Task: estimate the HISS result for a Rh interstitial in beta-trisilicon tetranitride (total spin moment of 0 μB in the -1 charge state and 1 μB in the -2 charge state) (remark: one charge is never the lowest (negative U); from an extrapolated curve; such barriers missed their lab check, and real ones can be far lower).
Answer: Marcus activation energy for electron capture by the defect in charge state -1 0.16 eV

Task: estimate the HISS result for the In–vacancy complex (In_Ga–V_N) in wurtzite gallium mononitride (total spin moment of 0 μB in the +1 charge state and 1 μB in the 0 charge state) (remark: the carrier changes its orbital on the way; such barriers missed their lab check, and real ones can be far lower).
Answer: Marcus activation energy for electron capture by the defect in charge state +1 0.02 eV

Task: estimate the HSE06 result for Os on Si's site in α-quartz SiO2 [P3221] (net spin 0 μB at charge 0 and 1 μB at charge -1, in a metastable form at charge -1) (remark: the spin is unsure; a lower electronic state was found; the carrier changes its orbital on the way; such barriers missed their lab check, and real ones can be far lower).
Answer: Marcus activation energy for electron capture by the defect in charge state 0 0.09 eV and Marcus barrier height for hole trapping at the defect with charge -1 1.81 eV

Task: estimate the r2SCAN result for Cr incorporated on the Al sublattice in alpha-aluminum(III) oxide [R3̄c, no. 167] (total spin moment of 1 μB in the +2 charge state and 2 μB in the +1 charge state) (remark: from an extrapolated curve; such barriers missed their lab check, and real ones can be far lower).
Answer: Marcus barrier height for hole trapping at the defect with charge +1 0.22 eV

Task: estimate the r2SCAN result for Li incorporated on the Ga sublattice in monoclinic gallium sesquioxide (at the Ga site with 4 O neighbors (average distance 1.84 Å), spin moment 1 μB in the -1 charge state and 0 μB in the -2 charge state, with the -2 charge state in a metastable structure) (remark: the host also self-traps holes; such barriers missed their lab check, and real ones can be far lower).
Answer: Marcus barrier height for hole trapping at the defect with charge -2 0.05 eV

Q: What does HISS give for the N–vacancy complex (N_Si–V_Si) in c-elemental silicon (total spin moment of 0 μB in the +1 charge state and 1 μB in the 0 charge state) (remark: the carrier changes its orbital on the way; such barriers missed their lab check, and real ones can be far lower)?
A: The Marcus activation energy for electron capture by the defect in charge state +1 is 1.20 eV, the classical h⁺ capture barrier (CCD curve crossing, q_initial = 0) is 0.23 eV and the Marcus barrier height for hole trapping at the defect with charge 0 is 0.03 eV.

Q: What does r2SCAN give for a Ti interstitial in 4H-carborundum (total spin moment of 3 μB in the +1 charge state and 2 μB in the 0 charge state) (remark: the spin is unsure; such barriers missed their lab check, and real ones can be far lower)?
A: The Marcus activation energy for electron capture by the defect in charge state +1 is 0.00 eV.

Task: estimate the r2SCAN result for C on O's site next to interstitial H in monoclinic HfO2 [P21/c] (on the O site with 3 Hf neighbours at a mean 2.08 Å, net spin 0 μB at charge +1 and 1 μB at charge 0) (remark: it has rearranged away from the named sites; a lower electronic state was found; one charge is never the lowest (negative U); the carrier changes its orbital on the way; one vibration describes it poorly; the host also self-traps holes; from an extrapolated curve; such barriers missed their lab check, and real ones can be far lower).
Answer: Marcus barrier height for hole trapping at the defect with charge 0 0.02 eV

Q: What does DD-r2SCAN give for a Zn-site vacancy in indium gallium zinc oxide [P2/m, no. 10] (cation-ordered structure, total magnetic moment 0 μB for q = 0 and 1 μB for q = -1, metastable configuration at q = 0) (remark: one charge is never the lowest (negative U); may be a broken-symmetry spin state; the carrier changes its orbital on the way; other motions may carry the capture; such barriers missed their lab check, and real ones can be far lower)?
A: The Marcus activation energy for electron capture by the defect in charge state 0 is 0.56 eV.

Q: What does r2SCAN give for F at a substitutional site in cubic diamond (carbon) (total spin moment of 1 μB in the +2 charge state and 0 μB in the +1 charge state) (remark: may be a broken-symmetry spin state; one charge would lose its carrier to a band; such barriers missed their lab check, and real ones can be far lower)?
A: The Marcus barrier height for hole trapping at the defect with charge +1 is 0.26 eV.